We ran DFT-r2SCAN on a freestanding (110) thin film (t = 1.75 nm) of gold in Fm-3m (12 monolayers) (remark: this method missed its lab check on elements' work functions) and found that its work function Φ is 4.99 eV.
When SiH4 on the GaN(0001) surface with 3/4 ML OH and 1/4 ML H2O on the top Ga atoms (coverage 0.95 per nm², reacted: split into SiOH4 (with OH from the surface, unbound) and H (on Ga), 1 Si-H bond opened) is calculated with RPBE-D3//r2SCAN+rVV10 (remark: not checked against measurements; the slab has an unscreened polarization field; the surface is metastable, as it has a lower form; other products may be lower), the energy of reactive adsorption from the gas phase, negative for exothermic adsorption is -0.61 eV.
When the gas-phase dissociative electron attachment e⁻ + In(CF3) → In⁻ + CF3 is calculated with CCSD(T)//ωB97X-D3(BJ) (remark: not checked against measurements; an atom's spin-orbit lowering may be too small), the thermochemical reaction threshold ΔE(0 K) is 2.17 eV.
We ran PBEsol on rescaled r2SCAN geometries on a freestanding (010) thin film (t = 0.91 nm) of titanium monosilicide in Pnma (5-layer slab at 300 K, current in the [100] direction) (remark: not checked against measurements; very sensitive to the Fermi level) and found that its ballistic conductance per width G/W at -0.2 eV relative to the Fermi level is 3.46 G₀/nm, its ballistic conductance per width G/W at -0.1 eV relative to the Fermi level is 2.86 G₀/nm, its ballistic conductance per width G/W at +0.1 eV relative to the Fermi level is 3.39 G₀/nm and its ballistic conductance per width G/W at +0.2 eV relative to the Fermi level is 4.55 G₀/nm.
When gaseous Ru(O2CH)2⁻ (doublet, anion of: bis(formato)ruthenium) is calculated with ωB97X-D3(BJ) (remark: a ground state's spin is unsure), the Ru–O distance (center to ligand) is 2.160 Å, the smallest O–Ru–O bond angle is 61 degrees and the widest O–Ru–O angle is 180 degrees.
When acac* + HCOOH* → Hacac* + HCOO* on Ru(10-15) (Hacac: acetylacetone (enol), acac: acetylacetonate) is calculated with rev-vdW-DF2 (remark: not checked against measurements), the ΔrE for separately adsorbed species is -0.64 eV.
When one Cl atom on free-standing monolayer h-BN with a divacancy is calculated with transition-state theory on rev-vdW-DF2 on r2SCAN+rVV10 geometries (remark: not checked against measurements; bonds of the sheet break open; only between two bound sites, not for getting free; leaving the opening costs more; rough, by a factor of ten or more; no tunnelling), the log_10[k(25 °C)/s⁻¹] for crossing the sheet-penetration barrier from the site where it lands is -1.5 and the log_10[k(400 °C)/s⁻¹] for crossing the sheet-penetration barrier from the site where it lands is 6.3.
When Al_Si-V_C in 4H-silicon carbide (4H polytype, charge -2, spin 1/2, on the hexagonal site of Si and the quasi-cubic site of C, about Cs symmetry, nucleus: Si with 3 C at 1.90 to 1.94 Å, with the most spin, mean of 2 alike) is calculated with DFT-HSE06 (remark: the isotropic part lacks core polarization), the isotropic hyperfine constant a(²⁹Si) is -347 MHz and the ²⁹Si anisotropic HFCC A_aniso (A∥ = A_iso + 2A_aniso) is -30.5 MHz.
We ran ωB97X-D3(BJ) on gaseous IrOCl2 (name: dichlorooxoiridium) and found that its d(Ir–O) is 1.657 Å, its Ir–Cl distance (center to ligand) is 2.187 Å, its chlorine–iridium–chlorine angle is 119 degrees, its min ∠Cl-Ir-O is 120 degrees and its widest Cl–Ir–O angle is 121 degrees.
We ran RPBE//rev-vdW-DF2 on CHCHCC* on Al/Ir-terminated IrAl(110) (remark: the same calculation in rev-vdW-DF2 missed its lab check) and found that its formation energy relative to CH4(g) and H2(g) is 6.67 eV.
We ran r2SCAN ΔSCF on r2SCAN+rVV10 geometries on a C atom (in C12H34N4Zr; bonded to 3 H and C; C-C 1.53 Å; one of 3 alike) of reacted Zr(NEtMe)4 (turned into C12H34N4Zr (with H2 from the slab, on O)) on OH-terminated α-cristobalite SiO2(101) bearing 4.9 single Si–OH groups per square nanometer (surface coverage 0.61 nm⁻²) (remark: not checked against measurements; other products may be lower) and found that its core-level C 1s binding-energy shift (relative to C bonded to 3 H and C in gaseous Zr(NEtMe)4) is 0.99 eV, its initial-state part of the C 1s shift (relative to C bonded to 3 H and C in gaseous Zr(NEtMe)4) is 1.52 eV and its final-state (screening) part of the C 1s shift (relative to C bonded to 3 H and C in gaseous Zr(NEtMe)4) is -0.53 eV.
We ran r2SCAN+rVV10 on Ruddlesden-Popper-type Sr3Hf2O7 ((001) film at +2% biaxial strain, space group Cmc21, the ideal Ruddlesden-Popper cell's axes a ≤ b) (remark: not checked against measurements; the cell is polar, so this may be a frozen ferroelectric's response) and found that its ionic polarization calculated from formal charges is 5.3 μC/cm2.